## Zr2Sc2Co3Ga (P4mm), 2 + 2 superlattice
PBEsol results
magnetic moment: 0.2 μB/atom

## PbSiGe6C2 (Pmm2, No. 25), SL with (m, n) = (2, 2)
r2SCAN results
formation energy: 0.4 eV atom⁻¹